First-principles data

With r²SCAN+rVV10, we obtain for ZnGaAsS (Pmn21) a net spin moment of 0.00 Bohr magnetons per atom.

Calculations on coloradoite (mercury(II) telluride) with r²SCAN+rVV10 yield a net spin moment of 0.00 Bohr magnetons per atom.

With DFT (r2SCAN), we obtain for ScB3O6 (#72) a net spin moment of 0.00 Bohr magnetons per atom.

With DFT (r2SCAN), we obtain for Ga3Ni4Mn (#166) a net spin moment of 0.57 Bohr magnetons per atom.

Calculations on Rb2V3O8 (P4bm) with r²SCAN+U (remark: the magnetic order is undecided) yield a net spin moment of 0.08 Bohr magnetons per atom.

With r²SCAN+rVV10, we obtain for AlMgLiF6 (#150) a net spin moment of 0.00 Bohr magnetons per atom.

Calculations on ZnBa2Sb2 (#72) with HSEsol yield a net spin moment of 0.00 Bohr magnetons per atom.

Calculations on GeSi2O6 (C2) with DFT (r2SCAN) yield a net spin moment of 0.00 Bohr magnetons per atom.